DFT results

| crystal | system | method | remark | segregation energy relative to the equivalent site in bulk RuAl (negative if bound), most stable site [eV] |
|---|---|---|---|---|
| CsCl-type RuAl bicrystal with P-for-Al substitution at its Σ5 (210)[001] symmetric tilt boundary | solute coverage of 0.84 nm⁻² | PBEsol | not checked against measurements | -0.75 |